hybrid DFT (HSE06) predicts that a Sc substitutional on Hf neighboring a Ti substitutional on Hf in hafnia (HfO2) (Pca2_1, orthorhombic) (remark: some electrons of Sc_Hf–Ti_Hf(-6) may be the host's own; Sc_Hf–Ti_Hf(-6) may not be converged) has an Eb (energy cost of separating the pair) for Sc_Hf⁻ + Ti_Hf²⁻ + 3 e⁻ -> (Sc_Hf-Ti_Hf)⁶⁻ of -0.15 eV.
PBE0 gives Al on Mg's site next to a vacancy of O in MgO (Fm-3m) an Eb (energy cost of separating the pair) for Al_Mg⁺ + Va_O²⁺ -> (Al_Mg-Va_O)³⁺ of -0.76 eV, an Eb (energy cost of separating the pair) for Al_Mg⁺ + Va_O⁺ -> (Al_Mg-Va_O)²⁺ of -0.46 eV and an Eb (energy cost of separating the pair) for Al_Mg⁺ + Va_O⁰ -> (Al_Mg-Va_O)⁺ of 0.03 eV.
PBE0 predicts that a B substitutional on Al neighboring H at an interstitial site in wurtzite aluminum nitride has an Eb (energy cost of separating the pair) for B_Al⁰ + H_i⁺ -> (B_Al-H_i)⁺ of 1.53 eV and an Eb (energy cost of separating the pair) for B_Al⁰ + H_i⁻ -> (B_Al-H_i)⁻ of 0.12 eV.
DFT (r2SCAN) gives a N substitutional on O neighboring a N substitutional on O in alpha-quartz germania (P3_121, trigonal) (remark: the host may rearrange around N_O–N_O(+2)) an Eb (energy cost of separating the pair) for N_O⁺ + N_O⁺ -> (N_O-N_O)²⁺ of 2.92 eV.
hybrid DFT (HSE06) gives a Ca substitutional on Zr neighboring a Si substitutional on Zr in m-zirconium dioxide (remark: the host may rearrange around Ca_Zr–Si_Zr(0); the host may rearrange around Ca_Zr(0)) an Eb (energy cost of separating the pair) for Ca_Zr⁰ + Si_Zr⁰ -> (Ca_Zr-Si_Zr)⁰ of 1.19 eV.
hybrid DFT (HSE06) gives a Be substitutional on Ga neighboring a Zn substitutional on Ga in β-gallium(III) oxide (remark: the host may rearrange around Be_Ga–Zn_Ga(+2)) an Eb (energy cost of separating the pair) for Be_Ga⁺ + Zn_Ga⁺ -> (Be_Ga-Zn_Ga)²⁺ of 0.50 eV.
hybrid DFT (HSE06) predicts that Cl on O's site next to a vacancy of Cu in Cu2O (Pn-3m) has an Eb (energy cost of separating the pair) for EF at midgap of 1.99 eV.
hybrid DFT (HSE06) predicts that a Ge substitutional on La neighboring a N substitutional on O in hexagonal lanthana (remark: some electrons of Ge_La–N_O(-4) may be the host's own) has an Eb (energy cost of separating the pair) for EF at the CBM of 0.34 eV.